DFT results

isolated slab with 2 metal-atom layers built from bulk ferroelectric Pca21 ZrO2 in the (111) orientation, polar direction [001], 1×2 periodicity, 1 O²⁻ relocated per 92 Å² cell (negative face → positive face, by as-cleaved polarity) by HSE06 on r2SCAN+rVV10 geometries (remark: not checked against measurements; the film left that phase as it relaxed, and what it became depends on the search; the k-mesh can miss a band edge) -> ionisation energy (polarization's positive face) 7.83 eV, ionisation energy (polarization's negative face) 7.79 eV, electron affinity (polarization's positive face) 2.45 eV, electron affinity (polarization's negative face) 2.41 eV, calculated band gap (counting any surface states) 5.38 eV
amorphous oxide with a metal composition of In:Ga:Zn = 1:1:4, Zn atom (bonded to 4 O; 3.03 Å from the defect) (the higher in coupling of 2 such) at interstitial H (charge -1; as H on metal; nearest metals Ga at 1.6 Å, Zn at 2.6 Å, Zn at 2.9 Å, Zn at 3.0 Å and Zn at 3.0 Å) by DFT (r2SCAN) (remark: such values missed their lab check; a learned potential made the glass; usually not the lowest form at this charge) -> quadrupole coupling C_Q of ⁶⁷Zn 13.4 MHz, field-gradient asymmetry η 0.71
W2N (I41/amd), randomly placed Cl atoms on N sites, 12.0 per 100 lattice sites, or 36% of the N sites by r2SCAN on PBEsol geometries (remark: the lattice partly rebuilt itself on relaxing; a cell changed shape, which a film might not allow; not fully relaxed) -> rough share of the projected density of states at the Fermi level (on W) 94 %, rough share of the projected density of states at the Fermi level (on N) 4 %, rough share of the projected density of states at the Fermi level (on Cl) 2 %
β-Ga2O3 (C2/m), Ni on Ga's site, charge 0, spin 1/2, on the Ga site with 6 O at a mean 2.00 Å, about C1 symmetry, nucleus: Ni with 6 O at 1.89 to 2.12 Å, part of the defect and with the most spin by DD-PBE0 on HSE06 geometries (remark: transition-metal guests' couplings missed their lab check; much of the isotropic part may be the PAW potential's error; the orbital term is left out, and may be large) -> isotropic ⁶¹Ni hyperfine coupling a 57.7 MHz
clean anatase TiO2 (101) slab, etch step HF(g) → F (on 1 Ti) + H (on 1 O) (HF splitting its H-F bond, starting over Ti and O), surface area of 1.16 nm² per cell by RPBE//r2SCAN+rVV10 (remark: not checked against measurements) -> activation barrier (from the adsorbed state) 0.20 eV, transition-state energy (relative to the separated reactants) -0.01 eV, reverse barrier 0.67 eV
amorphous InGaZnO4 of low density (5.53 g/cm³), In atom (with a share of the trapped electrons; neighbours O at 2.11, 2.14, 2.21, 2.24 and 2.34 Å; nearest metal In at 3.03 Å; 4.46 Å from the defect) at interstitial H (charge -1; as a hydroxyl; nearest metals Ga at 2.4 Å, In at 2.8 Å, In at 2.8 Å, Ga at 2.9 Å and Zn at 2.9 Å) by DFT (r2SCAN) (remark: not checked against measurements; a learned potential made the glass; it may ionize in a larger cell; metals trap two of the electrons, and in HSE06 such forms are almost never as stable as charge +1; includes a lasting rearrangement of the glass; without the cell's charged background, about 0.2 eV higher per unit of positive charge; with the core hole its sign may differ) -> initial-state In 1s binding-energy shift (relative to its element's mean in the defect-free film) 0.32 eV, initial-state In 1s binding-energy shift (relative to the same atom without the defect) 0.13 eV
aqueous conversion of [Ru(HO2)(OH)4(H2O)]⁻ (octahedral, triplet, ligand bound by 1 O, protonated at O) to [Ru(O2)(OH)3(H2O)]⁻ (trigonal bipyramidal, singlet, ligand bound by 1 O), balanced by liquid water; ligand, in any protonation state: peroxide by ωB97M-V/SMD//B3LYP-D4 with no outer waters (remark: not checked against measurements) -> standard Gibbs energy change at 25 °C 19.7 kJ/mol
wurtzite GaN (P63mc), F on N's site, neutral, F relaxed off the site, like an interstitial beside a vacancy, 1e20 defects/cm³, averaged over directions by PBEsol (partly with r2SCAN force constants) + T-matrix and Boltzmann transport (remark: the same calculation in r2SCAN missed its lab check) -> lattice thermal conductivity at 300 K (free paths limited by boundaries to 20 nm) 15.3 W/(m K), lattice thermal conductivity at 300 K (free paths limited by boundaries to 100 nm) 30.6 W/(m K), lattice thermal conductivity at 300 K (free paths limited by boundaries to 1000 nm) 47.1 W/(m K)
InNiLa (No. 189) by DFT (r2SCAN) -> lattice constant a 7.596 Å, lattice constant c 4.030 Å [lab value: a = 7.613, c = 4.035 Å (Fe2P type)]
the gas-phase ligand exchange Ir(EtCp)(chd) + AlH3 → IrH(chd) + AlH2(EtCp), chd: 1,3-cyclohexadiene by ωB97M-V//ωB97X-D3(BJ) -> Eckart tunneling factor at the highest transition state (100 °C) 1, Eckart tunneling factor at the highest transition state (200 °C) 1, Eckart tunneling factor at the highest transition state (300 °C) 1, Eckart tunneling factor at the highest transition state (400 °C) 1
a-Si3N4 surface at coverages of 4.3 nm⁻² for NH2 and 4.3 nm⁻² for NH, O atom (in CO2; bonded to C, and to Si of the surface) of reacted CO2 (turned into CH2NO2 (with NH2 from the slab, on Si)), θ = 0.86 nm⁻² by r2SCAN+rVV10 (remark: one small patch, and a learned potential made the glass; the surface is metastable, as it has a lower form; other products may be lower) -> bond length O-C 1.35 Å, bond length O-Si (to the surface) 1.68 Å, height above the adsorbate-free surface's top heavy atom -0.9 Å
the reaction CHNH2* → CNH2* + H* on Mo(111) by harmonic transition-state theory on rev-vdW-DF2 (remark: this method missed its lab check on barriers) -> log10 of the forward rate constant in s⁻¹ (200 °C) 11.9, log10 of the forward rate constant in s⁻¹ (300 °C) 12.1, log10 of the forward rate constant in s⁻¹ (400 °C) 12.2, log10 of the backward rate constant in s⁻¹ (300 °C, per site at unit coverages) 5.5